DFT results

Within HSE06 on r2SCAN+rVV10 geometries, W-doped m-HfO2 (space group P21/c), 12.5% W and 6.25% charge-compensating vacancies on the cation sites (stress-free, one quasi-random Hf26W4O64 cell) (remark: not checked against measurements) is found to have a highest occupied electronic level measured from that of the polar Pca2_1 structure, with energies lined up at the anions of -0.11 eV and a conduction-band offset relative to the polar Pca21 phase (anion-aligned) of -0.26 eV.

Within HSE06 on r2SCAN+rVV10 geometries, tetragonal (P42/nmc) ZrO2 doped with Ge on 3.12% of the cation sites, plus uncompensated vacancies on 3.12% of the O sites (stress-free, one quasi-random Zr31GeO62 cell) (remark: not checked against measurements) is found to have a highest occupied electronic level measured from that of the polar Pca2_1 structure, with energies lined up at the anions of 0.94 eV and a conduction-band offset relative to the polar Pca21 phase (anion-aligned) of 0.41 eV.

Within HSE06 on r2SCAN+rVV10 geometries, Ni-doped m-ZrO2 (P21/c), 6.25 cat% Ni, with 3.12% compensating O vacancies (stress-free, one quasi-random Zr30Ni2O62 cell) (remark: not checked against measurements) is found to have a highest occupied electronic level measured from that of the polar Pca2_1 structure, with energies lined up at the anions of -0.08 eV and a conduction-band offset relative to the polar Pca21 phase (anion-aligned) of -0.08 eV.

co-substituted orthorhombic HfO2 (space group Pbcn, No. 60) with cation-site occupancies of 6.25% Al and 3.12% Si and 1.56% of the O sublattice unoccupied to balance the charge (stress-free, one quasi-random Hf29Al2SiO63 cell) was studied in HSE06 on r2SCAN+rVV10 geometries (remark: not checked against measurements), where its highest occupied electronic level measured from that of the polar Pca2_1 structure, with energies lined up at the anions equals -0.15 eV and its conduction-band offset relative to the polar Pca21 phase (anion-aligned) equals -0.11 eV.

Within HSE06 on r2SCAN+rVV10 geometries, antipolar Pbca ZrO2 co-doped with 3.12% La and 3.12% Gd on the cation sublattice and charge-compensated by 1.56% vacancies on the O sublattice (stress-free, one quasi-random Zr30LaGdO63 cell) (remark: not checked against measurements; 4f levels left out) is found to have a highest occupied electronic level measured from that of the polar Pca2_1 structure, with energies lined up at the anions of -0.09 eV and a conduction-band offset relative to the polar Pca21 phase (anion-aligned) of 0.11 eV.

t-phase (P42/nmc) HfO2 with Al dopants on 6.25% of cation sites and both compensating (1.56%) and uncompensated (1.56%) vacancies on the O sublattice (stress-free, one quasi-random Hf30Al2O62 cell) was studied in HSE06 on r2SCAN+rVV10 geometries (remark: not checked against measurements; the tetragonal cell is distorted, and is tetragonal only on average), where its highest occupied electronic level measured from that of the polar Pca2_1 structure, with energies lined up at the anions equals 0.25 eV and its conduction-band offset relative to the polar Pca21 phase (anion-aligned) equals 0.39 eV.

Within HSE06 on r2SCAN+rVV10 geometries, antipolar orthorhombic (Pbca) ZrO2 with Nb on 12.5% of the cation sites and charge-compensating vacancies on 3.12% of the cation sites (stress-free, one quasi-random Zr27Nb4O64 cell) (remark: not checked against measurements) is found to have a highest occupied electronic level measured from that of the polar Pca2_1 structure, with energies lined up at the anions of -0.05 eV and a conduction-band offset relative to the polar Pca21 phase (anion-aligned) of -0.06 eV.

Within HSE06 on r2SCAN+rVV10 geometries, P42/nmc-phase Hf0.5Zr0.5O2 whose cation sites are 18.8% Sc and whose O sites are 4.69% vacant, the vacancies compensating the dopant (stress-free, one quasi-random Hf13Zr13Sc6O61 cell) (remark: not checked against measurements; the polar phase is strongly distorted; a more distorted form of the stress-free polar phase is lower; the tetragonal cell is distorted, and is tetragonal only on average; nearer to cubic than to tetragonal) is found to have a highest occupied electronic level measured from that of the polar Pca2_1 structure, with energies lined up at the anions of -0.12 eV and a conduction-band offset relative to the polar Pca21 phase (anion-aligned) of 0.14 eV.

Within HSE06 on r2SCAN+rVV10 geometries, Gd-doped m-HfO2 (P21/c), 6.25 cat% Gd, with 1.56% compensating O vacancies (stress-free, one quasi-random Hf30Gd2O63 cell) (remark: not checked against measurements; 4f levels left out) is found to have a highest occupied electronic level measured from that of the polar Pca2_1 structure, with energies lined up at the anions of 0.05 eV and a conduction-band offset relative to the polar Pca21 phase (anion-aligned) of 0.58 eV.

antipolar Pbca Hf0.5Zr0.5O2 co-doped with 6.25% Gd and 3.12% Ti on the cation sublattice and charge-compensated by 1.56% vacancies on the O sublattice (stress-free, one quasi-random Zr15Hf14Gd2TiO63 cell) was studied in HSE06 on r2SCAN+rVV10 geometries (remark: not checked against measurements; 4f levels left out), where its highest occupied electronic level measured from that of the polar Pca2_1 structure, with energies lined up at the anions equals -0.14 eV and its conduction-band offset relative to the polar Pca21 phase (anion-aligned) equals 0.36 eV.

the antipolar Pbca phase of HfO2 with 6.25% cation-site Y and 3.12% anion-site F substitution (stress-free, one quasi-random Hf30Y2O62F2 cell) was studied in HSE06 on r2SCAN+rVV10 geometries (remark: not checked against measurements), where its highest occupied electronic level measured from that of the polar Pca2_1 structure, with energies lined up at the anions equals -0.11 eV and its conduction-band offset relative to the polar Pca21 phase (anion-aligned) equals -0.20 eV.

Within HSE06 on r2SCAN+rVV10 geometries, tetragonal (P42/nmc) Hf0.5Zr0.5O2 with N on 9.38% of the anion sites and compensating vacancies on 4.69% of the O sites (stress-free, one quasi-random Hf16Zr16O55N6 cell) (remark: not checked against measurements; a more distorted form of the stress-free polar phase is lower) is found to have a highest occupied electronic level measured from that of the polar Pca2_1 structure, with energies lined up at the anions of -0.10 eV and a conduction-band offset relative to the polar Pca21 phase (anion-aligned) of 0.36 eV.

Within HSE06 on r2SCAN+rVV10 geometries, La/W co-substituted HfO2 (monoclinic, P21/c) with cation fractions of 6.25% and 3.12%, respectively (stress-free, one quasi-random Hf29La2WO64 cell) (remark: not checked against measurements) is found to have a highest occupied electronic level measured from that of the polar Pca2_1 structure, with energies lined up at the anions of 0.02 eV and a conduction-band offset relative to the polar Pca21 phase (anion-aligned) of -0.05 eV.

In/Ta co-substituted Hf0.5Zr0.5O2 (monoclinic, P21/c) with cation fractions of 12.5% and 12.5%, respectively (stress-free, one quasi-random Hf12Zr12In4Ta4O64 cell) was studied in HSE06 on r2SCAN+rVV10 geometries (remark: not checked against measurements), where its highest occupied electronic level measured from that of the polar Pca2_1 structure, with energies lined up at the anions equals 0.01 eV and its conduction-band offset relative to the polar Pca21 phase (anion-aligned) equals -0.25 eV.

Al,Ce-codoped t-Hf0.5Zr0.5O2 (P42/nmc) with 6.25% Al and 3.12% Ce on the cation sublattice and 1.56% of O sites vacant for charge compensation (stress-free, one quasi-random Zr15Hf14Al2CeO63 cell) was studied in HSE06 on r2SCAN+rVV10 geometries (remark: not checked against measurements; the tetragonal cell is distorted, and is tetragonal only on average), where its highest occupied electronic level measured from that of the polar Pca2_1 structure, with energies lined up at the anions equals -0.11 eV and its conduction-band offset relative to the polar Pca21 phase (anion-aligned) equals 0.39 eV.

Within HSE06 on r2SCAN+rVV10 geometries, monoclinic (P21/c) HfO2 with Dy on 6.25% of the cation sites and compensating vacancies on 1.56% of the O sites (stress-free, one quasi-random Hf30Dy2O63 cell) (remark: not checked against measurements; 4f levels left out) is found to have a highest occupied electronic level measured from that of the polar Pca2_1 structure, with energies lined up at the anions of 0.05 eV and a conduction-band offset relative to the polar Pca21 phase (anion-aligned) of 0.52 eV.

Within HSE06 on r2SCAN+rVV10 geometries, monoclinic (P21/c) ZrO2 with La on 6.25% of the cation sites and compensating vacancies on 1.56% of the O sites, with the dopants filling adjacent cation planes in turn, normal to the polar phase's b axis (stress-free, Zr30La2O63 cell) (remark: not checked against measurements) is found to have a highest occupied electronic level measured from that of the polar Pca2_1 structure, with energies lined up at the anions of -0.07 eV and a conduction-band offset relative to the polar Pca21 phase (anion-aligned) of -0.06 eV.

antipolar orthorhombic (Pbca) HfO2 with Si on 3.12% of cation sites and uncompensated O vacancies on 1.56% of O sites (stress-free, one quasi-random Hf31SiO63 cell) was studied in HSE06 on r2SCAN+rVV10 geometries (remark: not checked against measurements), where its highest occupied electronic level measured from that of the polar Pca2_1 structure, with energies lined up at the anions equals -1.25 eV and its conduction-band offset relative to the polar Pca21 phase (anion-aligned) equals -0.38 eV.

Within HSE06 on r2SCAN+rVV10 geometries, antipolar orthorhombic Pbca ZrO2 with a bismuth cation fraction of 6.25% and a compensating oxygen-vacancy concentration of 1.56% of O sites (stress-free, one quasi-random Zr30Bi2O63 cell) (remark: not checked against measurements) is found to have a highest occupied electronic level measured from that of the polar Pca2_1 structure, with energies lined up at the anions of 0.03 eV and a conduction-band offset relative to the polar Pca21 phase (anion-aligned) of -0.03 eV.

antipolar orthorhombic Pbca Hf0.5Zr0.5O2 with a gallium cation fraction of 6.25% and a compensating oxygen-vacancy concentration of 1.56% of O sites (stress-free, one quasi-random Hf15Zr15Ga2O63 cell) was studied in HSE06 on r2SCAN+rVV10 geometries (remark: not checked against measurements), where its highest occupied electronic level measured from that of the polar Pca2_1 structure, with energies lined up at the anions equals 0.00 eV and its conduction-band offset relative to the polar Pca21 phase (anion-aligned) equals 0.11 eV.

Lu/Ta co-substituted HfO2 (monoclinic, P21/c) with cation fractions of 3.12% and 3.12%, respectively (stress-free, one quasi-random Hf30LuTaO64 cell) was studied in HSE06 on r2SCAN+rVV10 geometries (remark: not checked against measurements), where its highest occupied electronic level measured from that of the polar Pca2_1 structure, with energies lined up at the anions equals 0.03 eV and its conduction-band offset relative to the polar Pca21 phase (anion-aligned) equals -0.07 eV.

tetragonal (P42/nmc) Hf0.5Zr0.5O2 with V on 12.5% of the cation sites and compensating vacancies on 3.12% of the cation sites (stress-free, one quasi-random Zr14Hf13V4O64 cell) was studied in HSE06 on r2SCAN+rVV10 geometries (remark: not checked against measurements; the tetragonal cell is distorted, and is tetragonal only on average), where its highest occupied electronic level measured from that of the polar Pca2_1 structure, with energies lined up at the anions equals -0.03 eV and its conduction-band offset relative to the polar Pca21 phase (anion-aligned) equals 0.28 eV.

Within HSE06 on r2SCAN+rVV10 geometries, La,Ta:HfO2, orthorhombic Pbcn, 6.25% La + 6.25% Ta on cation sites (stress-free, one quasi-random Hf28La2Ta2O64 cell) (remark: not checked against measurements) is found to have a highest occupied electronic level measured from that of the polar Pca2_1 structure, with energies lined up at the anions of -0.28 eV and a conduction-band offset relative to the polar Pca21 phase (anion-aligned) of 0.20 eV.

Within HSE06 on r2SCAN+rVV10 geometries, Lu-doped m-HfO2 (P21/c), 6.25 cat% Lu, with 1.56% compensating O vacancies (stress-free, one quasi-random Hf30Lu2O63 cell) (remark: not checked against measurements) is found to have a highest occupied electronic level measured from that of the polar Pca2_1 structure, with energies lined up at the anions of 0.02 eV and a conduction-band offset relative to the polar Pca21 phase (anion-aligned) of 0.22 eV.